Calculated properties

The initial uptake of tricarbonyl(2,3-dimethylbutadiene)ruthenium with no inhibitor on wurtzite CoO(0001) with 5.7 bridging OH per nm² (a model of cobalt's native oxide) versus methylated amorphous SiO2 (a model of SiOCH), with 2.8 Si-CH3 and 1.4 OH per nm² (p<sub>precursor</sub> = 10 Pa) was studied in transition-state theory on r2SCAN+rVV10 (no better than guessing on published processes) (remark: this method missed its lab check on sticking probabilities; first steps on ideal surfaces, not a film's selectivity; one patch of a glass that a learned potential made; the limits are for a further step that takes 1 s or no time; the slab may have a lower form; this approach missed its lab check on selectivity; uptake on SiOCH may be too low; uptake on oxidised Co may be too low), where its log₁₀ of uptake rate on oxidized Co over SiOCH (lower limit, 150 °C) equals 0.8, its log₁₀ of uptake rate on oxidized Co over SiOCH (lower limit, 250 °C) equals 0.7, its log₁₀ of uptake rate on oxidized Co over SiOCH (lower limit, 350 °C) equals 0.7, its upper limit of log10 of the uptake rate on oxidised Co over that on SiOCH at 150 °C equals 3.9, its upper limit of log10 of the uptake rate on oxidised Co over that on SiOCH at 250 °C equals 4.8 and its upper limit of log10 of the uptake rate on oxidised Co over that on SiOCH at 350 °C equals 5.4.